First-principles data

SrCd2PSb (P3m1) by DFT-PBEsol (remark: without LO-TO splitting) -> highest Γ-point phonon frequency 215 cm-1
monoclinic YGaAlN3 (P2_1), (100)-oriented surface, thickness t = 15.3 Å by DFT-PBE -> IP 3.78 eV
monoclinic AgAl5 (C2/m), (100)-oriented surface, thickness t = 14.1 Å by DFT-r2SCAN -> work function 4.06 eV
tetragonal NbRu2Al (P4/mmm), (110)-oriented surface, thickness t = 4.3 Å by DFT (LDA) -> DOS within ~0.2 eV of EF 0.923 states/eV per atom